Computed values

According to transition-state theory on rev-vdW-DF2//r²SCAN+rVV10, the reaction OH* + aniline → NHPh* + H2O (surface group's replacement) on amorphous SiO2 with 4.1 OH per nm² (1.45 nm² cell) (remark: not checked against measurements; a higher saddle may lie on the way; one patch of a glass that a learned potential made) has a base-10 logarithm of the rate constant (s⁻¹) at 100 °C, with the adsorbed state as the initial state of -6.6, a base-10 logarithm of the rate constant (s⁻¹) at 200 °C, with the adsorbed state as the initial state of -2.6, a base-10 logarithm of the rate constant (s⁻¹) at 300 °C, with the adsorbed state as the initial state of -0.1 and a base-10 logarithm of the rate constant (s⁻¹) at 400 °C, with the adsorbed state as the initial state of 1.7. At the transition-state theory on ωB97M-V//r²SCAN+rVV10 with a CCSD(T) cluster correction level, the etch step (*Si)GeHF2 → *SiF + GeHF(g) (GeHF leaving) on mono-H-terminated Si(111), one H per top-layer Si (in-plane supercell area: 1.15 nm2) (remark: r2SCAN+rVV10 missed its lab check on barriers) shows a log10 of the barrier-crossing rate constant in s⁻¹ at 25 °C of -11.4, a log10 of the barrier-crossing rate constant in s⁻¹ at 250 °C of -0.9 and a log10 of the barrier-crossing rate constant in s⁻¹ at 600 °C of 4.6. At the transition-state theory on HSE06-D3(BJ)//r²SCAN+rVV10 level, the reaction Cl* + H* → HCl(g) (recombinative desorption) at two neighbouring atoms of a step's edge (Ge-Cl and Ge-H) on otherwise H-covered Si(001)-(2×1) with SB steps (nonrebonded) (4.73 nm² simulation cell) (remark: r2SCAN+rVV10 missed its lab check on barriers; a spin crossing wasn't calculated; a state with two lone dangling bonds may have a lower, spin-polarized form; the products lie above the transition state; the saddle may be that of another motion) shows a log₁₀ of the first-order rate constant for barrier crossing at 400 °C, in s⁻¹ of -2.5, a log₁₀ of the first-order rate constant for barrier crossing at 600 °C, in s⁻¹ of 1.3, a log₁₀ of the first-order rate constant for barrier crossing at 800 °C, in s⁻¹ of 3.8 and a log₁₀ of the first-order rate constant for barrier crossing at 1000 °C, in s⁻¹ of 5.4. According to transition-state theory on ωB97M-V//r²SCAN+rVV10, the reaction O-H* + (O)2Hf(C5H5)(NMe2)* → (O)3Hf(C5H5)* + HNMe2 (later ligand exchange; following O-H* + HfCp(NMe2)3 → O-Hf(C5H5)(NMe2)2* + HNMe2 and then O-H* + O-Hf(C5H5)(NMe2)2* → (O)2Hf(C5H5)(NMe2)* + HNMe2; the grafted Hf is bonded to three O of the surface) on hydroxylated m-HfO₂(-111) (2.3 terminal OH nm⁻², 2.3 bridging OH nm⁻²) (1.31 nm² simulation cell) (remark: r2SCAN+rVV10 missed its lab check on barriers; the products lie above the transition state) has a log₁₀ of the first-order rate constant for barrier crossing at 100 °C, in s⁻¹ of -5.9, a log₁₀ of the first-order rate constant for barrier crossing at 200 °C, in s⁻¹ of -1.9, a log₁₀ of the first-order rate constant for barrier crossing at 300 °C, in s⁻¹ of 0.7 and a log₁₀ of the first-order rate constant for barrier crossing at 400 °C, in s⁻¹ of 2.6.